First-principles data

Compound  Space group  System  Functional  Remark  Result
niningerite (magnesium sulfide)  -  Se(S) center, on 1 of 27 sublattice sites  r2SCAN meta-GGA  -  unit-cell edge length a 5.214 Å; mean dopant–neighbour distance over the 6 closest atoms 2.662 Å; volume change per atom 0.598 %
HfPdSi  #62  Va(Pd)[0] center, 24-atom host supercell  GGA-PBE  -  average outward displacement of the defect's nearest neighbors -0.035 Å; greatest distance moved by any host atom 0.099 Å
MgZnO2  P3m1  (11-20) surface, 9.8 Å film  r²SCAN+rVV10  -  EA 3.32 eV
Pb2TeS  R-3m  (11-20) surface, 4.4 Å film  HSEsol  -  calculated energy band gap 2.11 eV
α-CsCl  Pm-3m  (110) surface, 8.6 Å film  SevenNet-0 (machine-learned potential)  -  specific surface energy 0.13 J/m2
Ag3Pb  Fm-3m  -  SevenNet-l3i5 (machine-learned potential)  -  highest zone-center phonon frequency of the computed cell 93.45 cm⁻¹
CoCu3  Pm-3m  -  GGA-PBE  doubtful  density of states within about 0.4 eV of the Fermi energy 1.051 states/eV per atom; spin polarization around the Fermi energy -71.14 %
Sc₂PCl₃  #123  Hf(Sc) center, on 1 of 8 sublattice sites  GGA-PBEsol  -  unit-cell edge length a 5.142 Å; lattice parameter c 4.957 Å; mean dopant–neighbour distance over the 6 closest atoms 2.513 Å; volume change per atom -0.152 %